{"compound": "amorphous In-Ga oxide (In:Ga = 2:1)", "system": "O atom (neighbours Ga at 1.87 Å (which has 4 O), Ga at 1.92 Å (5 O), In at 2.10 Å (6 O); 2.48 Å from the defect) at an O vacancy (charge +2; the missing O was bonded to 1 In and 2 Ga; nearest metals Ga at 2.1 Å, In at 2.2 Å, Ga at 2.6 Å, Ga at 2.8 Å and In at 3.6 Å)", "method": "LAK ΔSCF on r2SCAN geometries", "remark": "not checked against measurements; a learned potential made the glass; includes a lasting rearrangement of the glass; without the cell's charged background, about 0.2 eV higher per unit of positive charge", "O 1s core-level binding energy shift relative to the O average in the defect-free film [eV]": 0.48}
{"compound": "α-cristobalite SiO2 (101) with silanol number α_OH = 4.9 nm⁻² (single silanols)", "system": "F atom (in C5HCuF6O2; bonded to C; one of 6 alike) of the adsorbed product of the step O-H* + Cu(hfac)2 → O-Cu(hfac)* + Hhfac, adsorption density 0.61 nm⁻²", "method": "HSE06 ΔSCF on r2SCAN+rVV10 geometries", "remark": "not checked against measurements; the product may have lower forms", "chemical shift ΔE_b of the fluorine 1s binding energy relative to fluorine bonded to hydrogen in HF vapour [eV]": 0.02}